First-principles data

Within r2SCAN+SOC, the (001) surface of PdAgF4 in P21/c (8.4 Å film) is found to have a work function of 7.0 eV.

A (010)-oriented surface of WAs2 (tungsten diarsenide) in C2/m, no. 12 (t_film = 6.6 Å) was studied in LDA, where its work function equals 4.8 eV.

The (100) surface of B19 TiAu in Pmma (4.6 Å film) was studied in AM05, where its work function equals 3.9 eV.

Measurements on RuO2 (P42/mnm) find a work function of 4.9 eV. Within LDA, a (001)-oriented surface of RuO2 (ruthenium(IV) oxide) in C2/m, no. 12 (t_film = 10.8 Å) is found to have a work function of 5.8 eV.

The (001) surface of TiVSn in I4/mmm (21.4 Å film) was studied in SCAN+rVV10, where its work function equals 4.2 eV.

Within PBEsol, a (001)-oriented surface of IrSnSe in P2_1/c, no. 14 (t_film = 8.9 Å) is found to have a work function of 4.8 eV.

Within PBEsol, the (101) surface of Hf5NbFe4 in P4/mmm (6.1 Å film) is found to have a work function of 4.0 eV.

A (100)-oriented surface of Cu2GeSeTe2 in Imm2, no. 44 (t_film = 6.4 Å) was studied in r2SCAN, where its work function equals 4.8 eV.

A (010)-oriented slab of VNi2Ge (ca. 8 Å thick, in the ordered crystal's own setting, outermost Ni sites occupied by Pd) was studied in PBEsol, where its work function equals 4.7 eV.

Within LDA, the (100) surface of SrPdP in I41md (8.4 Å film) is found to have a work function of 2.8 eV.

Within HSEsol, a (111)-oriented surface of L12 TiRh3 (t_film = 11.0 Å) is found to have a work function of 4.6 eV.

Within r2SCAN, a (100) film of BaCaZn (about 14 Å thick (on the ordered crystal's own axes), with Cd for the outermost Ca) is found to have a work function of 2.6 eV.

The (100) surface of SrIrPdGa2 in P4/nmm (8.7 Å film) was studied in r2SCAN, where its work function equals 3.7 eV.

Within r2SCAN, a (110)-oriented surface of La3Cu in P4/mmm, no. 123 (t_film = 7.7 Å) is found to have a work function of 2.8 eV.

Within r2SCAN, a (100)-oriented surface of CaAuCuGe2 in I-4m2, no. 119 (t_film = 4.2 Å) is found to have a work function of 3.7 eV.

Within AM05, the (10-10) surface of Sc2MnRh3 in P-3m1 (11.5 Å film) is found to have a work function of 3.1 eV.